Computed values

At the LDA level, KNaCu2Te2 [P-3m1] shows a conduction-band effective mass of 0.09 mₑ.
According to rVV10, a sheet of Ca2HgI4 [R-3m] (2 layers) has a conduction-band effective mass of 0.57 mₑ.
At the WC level, KNa4I5 [Immm] shows a conduction-band effective mass of 0.28 mₑ.
At the PBEsol level, BaSr<sub>2</sub>Sc<sub>2</sub>O<sub>6</sub> [I4/mmm] shows a conduction-band effective mass of 1.07 mₑ.
At the r2SCAN+rVV10 level, a nanosheet of GeBi<sub>2</sub>S<sub>4</sub> [R-3m] (N = 2 layers) shows a conduction-band effective mass of 0.16 mₑ.
According to r2SCAN+rVV10, a nanosheet of TlAsS<sub>2</sub> [P-1] (N = 2 layers) has a conduction-band effective mass of 0.38 mₑ.
At the rVV10 level, FeWO<sub>4</sub>Cl [P4/nmm] (remark: not the ground state; doubtful) shows a conduction-band effective mass of 1.68 mₑ.
According to r2SCAN, Ca<sub>8</sub>Bi<sub>3</sub>AsO<sub>2</sub> [Amm2] has a conduction-band effective mass of 0.26 mₑ.